Calculated properties

Hf2Mn3Ga in P63/mmc, (10-10) slab, 4.2 Å thin film by PBEsol -> magnetization M 0.7 μB/atom
Co3PdNi2 in P4/mmm by HISS -> magnetization M 1.3 μB/atom
TiMn2Al in Fm-3m, (1 1 0) slab, 10.4 Å thin film by WC (remark: doubtful) -> magnetization M 0.9 μB/atom
TaCrAlC in P-6m2, (11-20) slab, 4.5 Å thin film by r2SCAN (remark: doubtful: the cell's symmetry or starting geometry may have kept it from a lower structure) -> magnetization M 0.1 μB/atom
MnRhCoZn in F-43m, (1 1 0) slab, 4.1 Å thin film by r2SCAN -> magnetization M 1.7 μB/atom
Cr2ZnC in R-3m, (11-20) slab, 8.4 Å thin film by N12 -> magnetization M 0.4 μB/atom
EuTiO3Cl, slab model of the (100) surface, ~9 Å thick, outermost O replaced by Se by PBEsol -> magnetization M 1.0 μB/atom
YbMn2Ge2 in I4/mmm, (1 0 0) slab, 3.9 Å thin film by PBEsol+SOC (remark: 4f moments left out) -> magnetization M 1.2 μB/atom
Rh2Ni3 in R-3m by LDA (VWN) -> magnetization M 0.6 μB/atom
Hf2MnIr in P4/mmm, (1 1 0) slab, 4.5 Å thin film by HSE06 -> magnetization M 0.7 μB/atom
Ir4YBiO12 in C2/m by r2SCAN+rVV10 -> magnetization M 0.3 μB/atom
VS2 (vanadium disulfide) in Cmce, isolated sheet, 2 ML by LDA -> magnetization M 0.0 μB/atom
Co2PdNi3 in C2/m by r2SCAN -> magnetization M 1.1 μB/atom
Cs2MoOBr5 in I4mm, (1 0 0) slab, 7.5 Å thin film by r2SCAN -> magnetization M 0.1 μB/atom
NiCuF6 in R-3, (11-20) slab, 7.3 Å thin film by r2SCAN+rVV10 (remark: doubtful) -> magnetization M 0.2 μB/atom
NpS2 in P4/nmm, (0 0 1) slab, 14.9 Å thin film by PBEsol+SOC -> magnetization M 1.0 μB/atom
Ti2RuRhCo2Al2 in P-4m2 by r2SCAN -> magnetization M 0.1 μB/atom
MnFe3Co in Imm2, (100) surface, 6.0 Å film by PBEsol (remark: doubtful) -> magnetization M 1.6 μB/atom
MnGeTe3 in R-3, sheet, 1 layer by r2SCAN -> magnetization M 0.8 μB/atom
Co2Ni3Cu in P-3m1, (0001) surface, 12.1 Å film by SOGGA -> magnetization M 0.9 μB/atom
Mo3Co in Pm-3n by PBEsol -> magnetization M 0.3 μB/atom
ScMnPt2 in I4/mmm, (100) surface, 4.1 Å film by TM -> magnetization M 1.2 μB/atom
Ta2NbVN4 in P-6m2, (11-20) slab, 5.8 Å thin film by LDA -> magnetization M 0.1 μB/atom
Hf2VTe6 in C2/m by HSE06+D3(BJ) -> magnetization M 0.2 μB/atom
RuIrCo3 in Imm2, (0 1 0) slab, 5.3 Å thin film by HISS -> magnetization M 1.9 μB/atom
WCo in R-3m, (11-20) surface, 6.7 Å film by PBEsol -> magnetization M 0.3 μB/atom
ZrTaCoSi2 in I-4m2, (1 0 0) slab, 5.7 Å thin film by r2SCAN -> magnetization M 0.3 μB/atom
La3FeC3 in Cmcm, (001) surface, 10.9 Å film by r2SCAN -> magnetization M 0.3 μB/atom
FeBi2SnO6 in P21/c, (0 1 0) slab, 12.0 Å thin film by r2SCAN -> magnetization M 0.4 μB/atom
ZrNbMn2 in Fm-3m, (1 1 0) slab, 6.5 Å thin film by PBEsol -> magnetization M 0.6 μB/atom
MgFe4Rh5 in P4/mmm, (1 1 0) slab, 4.2 Å thin film by PBEsol -> magnetization M 1.7 μB/atom
Fe2Ir in C2/m, (001) surface, 17.5 Å film by PBEsol -> magnetization M 1.6 μB/atom